First-principles data

r2SCAN+rVV10//rev-vdW-DF2 gives dissociation of adsorbed cyclo[C(CH2CH3)CH2CH2CH2CH2CH2] into cyclo[C(CH2CH3)CH2CH2CH2CH2CH]* and H* on Mo(321) (remark: the same calculation in rev-vdW-DF2 missed its lab check) a forward activation barrier from the adsorbed reactant of 0.22 eV.
RPBE//rev-vdW-DF2 predicts that the surface reaction CH3CH2C_ads → CH3CHC_ads + H_ads on tetragonal MoSi2(110) terminated by both Mo and Si atoms has a forward activation barrier from the adsorbed reactant of 0.73 eV.
rev-vdW-DF2 gives the reaction CNH2* → CNH* + H* on Hf/N-terminated HfN(100) (remark: this method missed its lab check; the program warned about an electronic state) a forward activation barrier from the adsorbed reactant of 0.76 eV.
RPBE//rev-vdW-DF2 predicts that the reaction Ru(PF3)* → Ru* + PF3* on Ru(0001) precovered with 5.9 CO per nm² (simulation cell of 1.02 nm² in the surface plane) has a forward activation barrier from the adsorbed reactant of 0.69 eV and a reverse barrier referenced to the products adsorbed separately of 0.70 eV.
r2SCAN+rVV10//rev-vdW-DF2 gives the reaction Rh(CH2CHCH2)2* → Rh(CH2CHCH2)* + CH2CHCH2* on Rh(111) (remark: the same calculation in rev-vdW-DF2 missed its lab check; the slab's lower magnetic state isn't used) a forward activation barrier from the adsorbed reactant of 0.34 eV.
rev-vdW-DF2 gives the reaction cyclo[CH2CH2CHCHCH]* → CpH* + H* on Co/Si-terminated CoSi2(110) (remark: this method missed its lab check; the barrier may be too low, as DFT didn't follow the whole path) a forward activation barrier from the adsorbed reactant of 0.66 eV.
r2SCAN+rVV10//rev-vdW-DF2 predicts that the reaction Mo((CH3)3CNH)((CH3)3CN)(NH2)* → Mo((CH3)3CN)2(NH2)* + H* on Mo/N-terminated β-Mo2N(001) (remark: the same calculation in rev-vdW-DF2 missed its lab check; the program warned about an electronic state; the barrier may be too low, as DFT didn't follow the whole path) has a forward activation barrier from the adsorbed reactant of 0.83 eV.
rev-vdW-DF2 predicts that the surface reaction AlClI3* → AlClI2* + I* on the Al-terminated γ-TiAl(110) surface (remark: this method missed its lab check; a bond is so stretched that an adsorbate may be little more than its pieces; only an estimate, as no saddle converged) has a forward activation barrier from the adsorbed reactant of 0.02 eV.
RPBE//rev-vdW-DF2 predicts that dissociation of adsorbed cyclo[CH(CH2CH3)CH2CH2CH2CH2] into cyclo[C(CH2CH3)CH2CH2CH2CH2]* and H* on Ir(111) (remark: further bonds break past the saddle; the reactant is unbound in this method, so this means little) has a forward activation barrier from the adsorbed reactant of 0.73 eV.
r2SCAN+rVV10//rev-vdW-DF2 gives the reaction CH3CH* → CH3* + CH* on Ru/Si-terminated CsCl-type RuSi(110) (remark: the same calculation in rev-vdW-DF2 missed its lab check) a forward activation barrier from the adsorbed reactant of 1.17 eV.
rev-vdW-DF2 predicts that the elementary step CH2CC* + * → CH2* + C2* on Cu(111) (remark: this method missed its lab check) has a forward activation barrier from the adsorbed reactant of 2.03 eV.
rev-vdW-DF2 gives splitting of chemisorbed AlH2Cl into adsorbed AlH2 and a chlorine adatom on Al-terminated RuAl(100) (remark: this method missed its lab check) a forward activation barrier from the adsorbed reactant of 0.50 eV and a TS energy vs. gas-phase reactant of -1.94 eV.